{"formula": "AuCuPdSn", "sg": "Pmm2", "xc": "GGA-PBEsol", "electronic DOS in a window of about ±0.2 eV centered on the Fermi energy [states/eV per atom]": 0.385}